A Zn atom (bonded to 4 O at 1.94 to 2.02 Å) (the 3rd highest in coupling of 3 such) in amorphous In-Zn-O with In:Zn = 1:3 (pristine, quenched model 4) was studied in r2SCAN meta-GGA (remark: such values missed their lab check; a learned potential made the glass), where its quadrupole coupling C_Q of ⁶⁷Zn equals 14.2 MHz and its field-gradient asymmetry η equals 0.86.
A Zn atom (bonded to 5 O; to 4 O without the defect; 3.47 Å from the defect) at an O vacancy holding one H (charge +1; as H on metal; the missing O was bonded to 1 In and 2 Ga; nearest metals Ga at 1.8 Å, Ga at 2.0 Å, In at 2.5 Å, In at 3.2 Å and Zn at 3.2 Å) in amorphous InGaZnO4 (cooled at 270 K/ps) was studied in HSE06 on r2SCAN geometries (remark: such values missed their lab check; a learned potential made the glass; includes a lasting rearrangement of the glass), where its quadrupole coupling C_Q of ⁶⁷Zn equals -18.5 MHz.
Within LAK on r2SCAN geometries, a Zn atom (bonded to 3 O at 1.90 to 1.95 Å) in amorphous In-Ga-Zn oxide (In:Ga:Zn = 3:1:1) (defect-free, quenched sample 1) (remark: such values missed their lab check; a learned potential made the glass) is found to have a quadrupole coupling C_Q of ⁶⁷Zn of 46.1 MHz.
Within LAK on r2SCAN geometries, a Zn atom (bonded to 4 O at 1.88 to 2.02 Å) in amorphous 2:1:1 indium-gallium-zinc oxide (pristine, quenched model 5) (remark: such values missed their lab check; a learned potential made the glass) is found to have a quadrupole coupling C_Q of ⁶⁷Zn of 16.0 MHz.
A Zn atom (bonded to 4 O; to 5 O without the defect; 3.23 Å from the defect) at an O vacancy holding one H (charge -1; as H on metal; the missing O was bonded to 3 Ga; nearest metals Ga at 1.8 Å, Ga at 2.0 Å, Ga at 2.3 Å, In at 2.8 Å and Ga at 2.9 Å) in amorphous 1:4:1 indium-gallium-zinc oxide was studied in HSE06 on r2SCAN geometries (remark: such values missed their lab check; a learned potential made the glass; metals trap two of the electrons, and in HSE06 such forms are almost never as stable as charge +1; includes a lasting rearrangement of the glass), where its quadrupole coupling C_Q of ⁶⁷Zn equals 18.2 MHz.
Within LAK on r2SCAN geometries, a Zn atom (bonded to 5 O; to 4 O without the defect; 2.70 Å from the defect) at interstitial H (charge +1; as a hydroxyl; nearest metals Ga at 2.3 Å, Zn at 2.4 Å, Zn at 2.7 Å, Zn at 2.7 Å and Ga at 3.2 Å) in amorphous 1:3:2 indium-gallium-zinc oxide (remark: such values missed their lab check; a learned potential made the glass) is found to have a quadrupole coupling C_Q of ⁶⁷Zn of 14.8 MHz.
Within r2SCAN meta-GGA, a Zn atom (bonded to 3 O and 1 H; to 4 O without the defect; 1.78 Å from the defect) at an O vacancy holding one H (charge -1; as H on metal; the missing O was bonded to 1 Ga and 3 Zn; nearest metals Zn at 1.4 Å, Zn at 1.9 Å, Zn at 2.0 Å, Ga at 2.3 Å and Zn at 3.3 Å) in amorphous Ga-Zn-O with Ga:Zn = 1:5 (remark: such values missed their lab check; a learned potential made the glass; it may ionize in a larger cell; metals trap two of the electrons, and in HSE06 such forms are almost never as stable as charge +1) is found to have a quadrupole coupling C_Q of ⁶⁷Zn of 18.9 MHz and a field-gradient asymmetry η of 0.74.
A Zn atom (bonded to 4 O; 2.89 Å from the defect) at an O vacancy (charge +2; the missing O was bonded to 1 In and 3 Zn; nearest metals Zn at 1.8 Å, Zn at 2.4 Å, Zn at 2.5 Å, Zn at 2.9 Å and In at 3.2 Å) in amorphous 5:1:6 indium-gallium-zinc oxide was studied in LAK on r2SCAN geometries (remark: such values missed their lab check; a learned potential made the glass), where its quadrupole coupling C_Q of ⁶⁷Zn equals -8.8 MHz.
Within HSE06 on r2SCAN geometries, a Zn atom (bonded to 4 O; 2.45 Å from the defect) at interstitial H (charge -1; as a hydroxyl; nearest metals Zn at 2.4 Å, Zn at 2.4 Å, Zn at 2.6 Å, In at 2.6 Å and In at 2.7 Å) in amorphous 3:1:2 indium-gallium-zinc oxide (remark: such values missed their lab check; a learned potential made the glass; it may ionize in a larger cell; metals trap two of the electrons, and in HSE06 such forms are almost never as stable as charge +1; the sign means little, as η is near 1) is found to have a quadrupole coupling C_Q of ⁶⁷Zn of 22.7 MHz.
Within r2SCAN meta-GGA, a Zn atom (neighbours O at 1.92, 1.96 and 2.00 Å; H at 1.69 Å; nearest metal Zn at 3.01 Å; 1.69 Å from the defect) at interstitial H (charge -1; as H on metal; nearest metals Zn at 1.7 Å, Zn at 1.8 Å, In at 2.2 Å, Zn at 3.3 Å and Zn at 3.3 Å) in amorphous In-Zn-O with In:Zn = 1:1 (remark: such values missed their lab check; a learned potential made the glass; usually not the lowest form at this charge; includes a lasting rearrangement of the glass) is found to have a quadrupole coupling C_Q of ⁶⁷Zn of 8.6 MHz and a field-gradient asymmetry η of 0.85.
Within r2SCAN meta-GGA, a Zn atom (bonded to 4 O; 2.72 Å from the defect) at interstitial H (charge +1; as a hydroxyl; nearest metals Ga at 2.4 Å, Zn at 2.4 Å, Zn at 2.4 Å, Zn at 2.7 Å and Zn at 2.9 Å) in amorphous Ga-Zn-O with Ga:Zn = 1:2 (remark: such values missed their lab check; a learned potential made the glass; includes a lasting rearrangement of the glass) is found to have a quadrupole coupling C_Q of ⁶⁷Zn of 30.8 MHz and a field-gradient asymmetry η of 0.86.
A Zn atom (bonded to 4 O and 1 H; to 4 O without the defect; 1.68 Å from the defect) at interstitial H (charge -1; as H on metal; nearest metals Zn at 1.7 Å, Zn at 1.7 Å, Ga at 2.5 Å, Zn at 3.0 Å and Ga at 3.2 Å) in amorphous 1:1:2 indium-gallium-zinc oxide was studied in LAK on r2SCAN geometries (remark: such values missed their lab check; a learned potential made the glass; usually not the lowest form at this charge), where its quadrupole coupling C_Q of ⁶⁷Zn equals 23.7 MHz.
Within HSE06 on r2SCAN geometries, a Zn atom (bonded to 4 O at 1.90 to 2.12 Å) in amorphous In-Zn-O with In:Zn = 2:1 (pristine, quenched model 2) (remark: such values missed their lab check; a learned potential made the glass) is found to have a quadrupole coupling C_Q of ⁶⁷Zn of 21.6 MHz.
A Zn atom (with a share of the trapped electrons; neighbours O at 2.00, 2.09 and 2.10 Å; nearest metal Zn at 2.50 Å; 4.71 Å from the defect) at interstitial H (charge -1; as a hydroxyl; nearest metals Ga at 2.3 Å, Zn at 2.5 Å, Zn at 2.8 Å, Zn at 2.9 Å and Zn at 3.0 Å) in amorphous Ga-Zn-O with Ga:Zn = 1:1 was studied in LAK on r2SCAN geometries (remark: such values missed their lab check; a learned potential made the glass; metals trap two of the electrons, and in HSE06 such forms are almost never as stable as charge +1; includes a lasting rearrangement of the glass), where its quadrupole coupling C_Q of ⁶⁷Zn equals 20.0 MHz and its field-gradient asymmetry η equals 0.77.
A Zn atom (bonded to 4 O and 1 H; to 4 O without the defect; 1.86 Å from the defect) at interstitial H (charge -1; as H on metal; nearest metals Zn at 1.6 Å, Zn at 1.9 Å, Zn at 2.1 Å, Zn at 2.3 Å and Zn at 3.0 Å) in amorphous 2:1:3 indium-gallium-zinc oxide was studied in r2SCAN meta-GGA (remark: such values missed their lab check; a learned potential made the glass; usually not the lowest form at this charge), where its quadrupole coupling C_Q of ⁶⁷Zn equals 15.8 MHz and its field-gradient asymmetry η equals 0.47.
Within r2SCAN with semicore states, a Zn atom (bonded to 4 O at 1.88 to 1.99 Å) in amorphous Ga-Zn-O with Ga:Zn = 2:1 (pristine, quenched model 1) (remark: such values missed their lab check; a learned potential made the glass) is found to have a quadrupole coupling C_Q of ⁶⁷Zn of 14.1 MHz.
Within HSE06 on r2SCAN geometries, a Zn atom (bonded to 4 O; 2.92 Å from the defect) at interstitial H (charge -1; as a hydroxyl; nearest metals Zn at 2.4 Å, Zn at 2.4 Å, Zn at 2.6 Å, Zn at 2.8 Å and Zn at 2.9 Å) in amorphous In-Zn-O with In:Zn = 1:5 (remark: such values missed their lab check; a learned potential made the glass; it may ionize in a larger cell; metals trap two of the electrons, and in HSE06 such forms are almost never as stable as charge +1; includes a lasting rearrangement of the glass) is found to have a quadrupole coupling C_Q of ⁶⁷Zn of -30.0 MHz.
A Zn atom (bonded to 4 O at 1.92 to 2.11 Å) (the higher in coupling of 2 such) in amorphous In-Zn oxide (In:Zn = 1:2) (defect-free, quenched sample 1) was studied in LAK on r2SCAN geometries (remark: such values missed their lab check; a learned potential made the glass), where its quadrupole coupling C_Q of ⁶⁷Zn equals 17.8 MHz.
Within r2SCAN with semicore states, a Zn atom (bonded to 5 O at 1.89 to 2.29 Å) in amorphous 2:2:1 indium-gallium-zinc oxide (pristine, quenched model 4) (remark: such values missed their lab check; a learned potential made the glass; the sign means little, as η is near 1) is found to have a quadrupole coupling C_Q of ⁶⁷Zn of -24.0 MHz.